First-principles data

compound & symmetry & case & functional & remark & result \\
\hline
Fe$_{3}$Co$_{2}$Ni$_{3}$ & P4mm, tetragonal & $\mathrm{Mn_{Fe}}$ (site 1 of 3), 8.33% Mn doping & DFT-r2SCAN & - & DOS near E$_{F}$ (about ±0.4 eV) 0.814 states/eV per atom; spin polarisation near the Fermi level -67.82 %; total spin magnetic moment of the cell 55.88 μB; max. atomic spin moment m$_{s}$ 3.212 μB \\
ordered Zr$_{0.625}$Ti$_{0.375}$N & Cmm2, orthorhombic & - & r2SCAN+SOC & - & DOS near E$_{F}$ (about ±0.4 eV) 0.378 states/eV per atom \\
Ba$_{2}$MgAu$_{3}$Ge$_{4}$ & P$\bar{4}$m2, tetragonal & $\mathrm{Bi_{Ge}}$ (site 1 of 3), substituted fraction x = 1/16 & DFT-r2SCAN & - & DOS near E$_{F}$ (about ±0.4 eV) 0.351 states/eV per atom \\
Ta2WGe3Si3 & C2 & neutral Si-on-Ge antisite (14-fold site), 27-atom cell & BEEF-vdW & - & DOS near E$_{F}$ (about ±0.4 eV) 0.299 states/eV per atom \\
rhombohedral LaCuO$_{3}$ & - & $\mathrm{Cd_{Cu}}$, 25% Cd doping & MN15-L & - & DOS near E$_{F}$ (about ±0.4 eV) 0.244 states/eV per atom \\
MgTi$_{2}$Pd$_{4}$Zn & R$\bar{3}$m, rhombohedral & neutral $\mathrm{V_{Mg}}$, 32-atom host supercell & DFT-PBEsol & - & DOS near E$_{F}$ (about ±0.4 eV) 0.866 states/eV per atom \\
Sc$_{6}$NiZn$_{5}$ & Cmmm, orthorhombic & neutral $\mathrm{Zn_{Sc}}$ (next to 1 Ni, 6 Sc and 7 Zn), 36-atom host supercell & DFT-PBEsol & - & DOS near E$_{F}$ (about ±0.4 eV) 0.763 states/eV per atom \\
Cu$_{2}$AlS$_{3}$ & Cc, monoclinic & $\mathrm{Pb_{Al}}$, substituted fraction x = 1/6 & DFT-HSE06 & - & DOS near E$_{F}$ (about ±0.4 eV) 0.374 states/eV per atom \\
FeIr$_{3}$ & P4/mmm, tetragonal & $\mathrm{Lu_{Ir}}$ (site 1 of 2), substituted fraction x = 1/24 & DFT-r2SCAN & - & DOS near E$_{F}$ (about ±0.4 eV) 0.903 states/eV per atom; total spin magnetic moment of the cell 0.001 μB; max. atomic spin moment m$_{s}$ 3.219 μB \\
Mn$_{2}$Ni$_{10}$AlGa$_{3}$ & Amm2, orthorhombic & - & DFT-r2SCAN & - & DOS near E$_{F}$ (about ±0.4 eV) 0.659 states/eV per atom; spin polarisation near the Fermi level -27.65 %; max. atomic spin moment m$_{s}$ 3.721 μB \\
YRh2B2C & Fmmm & - & DFT-PBEsol & - & DOS near E$_{F}$ (about ±0.4 eV) 0.364 states/eV per atom; Voigt–Reuss–Hill shear modulus 52.59 GPa; E$_{VRH}$ 146.1 GPa; isotropic Poisson ratio (VRH) 0.389; isotropic aggregate V$_{P}$ 6.189 km s⁻¹; v$_{t}$ (polycrystal) 2.640 km s⁻¹ \\
ScHf$_{3}$Al$_{8}$ & P3m1, trigonal & $\mathrm{Pb_{Al}}$ (site 3 of 4), substituted fraction x = 1/24 & DFT-r2SCAN & - & DOS near E$_{F}$ (about ±0.4 eV) 0.367 states/eV per atom \\
Au$_{5}$Ag$_{4}$ & I4/mmm, tetragonal & $\mathrm{Hg_{Au}}$ (next to 4 Ag and 8 Au), substituted fraction x = 1/15 & DFT-HSE06 & - & DOS near E$_{F}$ (about ±0.4 eV) 0.270 states/eV per atom \\
TiMnRuSi & F$\bar{4}$3m, cubic & $\mathrm{Zn_{Si}}$, substituted fraction x = 1/8 & DFT-PBEsol & - & DOS near E$_{F}$ (about ±0.4 eV) 0.820 states/eV per atom; spin polarisation near the Fermi level -57.73 %; total spin magnetic moment of the cell 9.025 μB; max. atomic spin moment m$_{s}$ 1.546 μB \\
Zr$_{3}$S$_{3}$Se$_{2}$Te & P3m1, trigonal & $\mathrm{P_{Se}}$ (site 2 of 2), 7.14% P doping & HSE06+D3(BJ) & - & DOS near E$_{F}$ (about ±0.4 eV) 0.105 states/eV per atom \\
delta′-NbN & - & $\mathrm{Ga_{Nb}}$, substituted fraction x = 1/24 & DFT-HSE06 & - & DOS near E$_{F}$ (about ±0.4 eV) 0.195 states/eV per atom \\
Hf$_{2}$Ir$_{2}$CoNiAl$_{2}$ & P$\bar{4}$m2, tetragonal & $\mathrm{Ga_{Al}}$, 12.5% Ga doping & DFT-r2SCAN & doubtful & DOS near E$_{F}$ (about ±0.4 eV) 0.334 states/eV per atom; spin polarisation near the Fermi level 36.36 %; total spin magnetic moment of the cell 4.379 μB; max. atomic spin moment m$_{s}$ 1.397 μB \\
Mo$_{3}$VSe$_{8}$ & Imm2, orthorhombic & - & r2SCAN+rVV10 & - & DOS near E$_{F}$ (about ±0.4 eV) 0.337 states/eV per atom \\
MnCoP$_{6}$ & C2/m, monoclinic & neutral $\mathrm{V_{Mn}}$, 32-atom host supercell & r2SCAN+rVV10 & - & DOS near E$_{F}$ (about ±0.4 eV) 0.312 states/eV per atom; spin polarisation near the Fermi level -36.05 %; total spin magnetic moment of the cell 7.25 μB; max. atomic spin moment m$_{s}$ 2.759 μB \\
TaV$_{2}$W$_{2}$Si$_{10}$ & I4/mmm, tetragonal & $\mathrm{Mo_{W}}$, 25% Mo doping & DFT-PBEsol & - & DOS near E$_{F}$ (about ±0.4 eV) 0.290 states/eV per atom \\
MgRh$_{2}$Al & P4/mmm, tetragonal & - & DFT-r2SCAN & - & DOS near E$_{F}$ (about ±0.4 eV) 0.290 states/eV per atom \\
BaMgAgGe$_{2}$ & I$\bar{4}$m2, tetragonal & $\mathrm{Zn_{Ge}}$, substituted fraction x = 1/18 & DFT-PBEsol & - & DOS near E$_{F}$ (about ±0.4 eV) 0.289 states/eV per atom \\
Ba$_{2}$PtPdGa$_{6}$ & R$\bar{3}$m, rhombohedral & - & HSE03 & - & DOS near E$_{F}$ (about ±0.4 eV) 0.234 states/eV per atom \\
Nb$_{2}$GaC MAX phase & - & $\mathrm{Li_{Ga}}$, substituted fraction x = 1/8 & DFT-PBEsol & - & DOS near E$_{F}$ (about ±0.4 eV) 0.410 states/eV per atom \\
V$_{3}$Pd$_{5}$ & Cmmm, orthorhombic & $\mathrm{Ti_{V}}$ (next to 8 Pd and 4 V), substituted fraction x = 1/12 & DFT-PBEsol & - & DOS near E$_{F}$ (about ±0.4 eV) 1.132 states/eV per atom \\
Ta$_{3}$Ti$_{2}$VC$_{6}$ & P$\bar{1}$, triclinic & $\mathrm{Mo_{Ta}}$ (site 2 of 2), substituted fraction x = 1/6 & DFT-HSE06 & - & DOS near E$_{F}$ (about ±0.4 eV) 0.266 states/eV per atom \\
Ca$_{2}$IrCuN & P4/mmm, tetragonal & neutral $\mathrm{V_{Ir}}$, 30-atom host supercell & DFT-r2SCAN & - & DOS near E$_{F}$ (about ±0.4 eV) 0.360 states/eV per atom \\
Zn$_{3}$Ga$_{3}$Al & R$\bar{3}$, rhombohedral & neutral $\mathrm{He_{i}}$, 28-atom host supercell & DFT-r2SCAN & - & DOS near E$_{F}$ (about ±0.4 eV) 0.267 states/eV per atom \\
B20 NiSi & - & - & DFT-HSE06 & - & DOS near E$_{F}$ (about ±0.4 eV) 0.237 states/eV per atom \\
VB$_{2}$ & P$\bar{3}$m1, trigonal & - & optB88-vdW & - & DOS near E$_{F}$ (about ±0.4 eV) 0.405 states/eV per atom \\
MgLaSc2Pd4 & R-3m & Ti substituting for Sc, 1 in 8 & DFT-r2SCAN & - & DOS near E$_{F}$ (about ±0.4 eV) 0.635 states/eV per atom \\
Y2Cu7Al & P-4m2 & - & DFT-PBEsol & - & DOS near E$_{F}$ (about ±0.4 eV) 0.520 states/eV per atom \\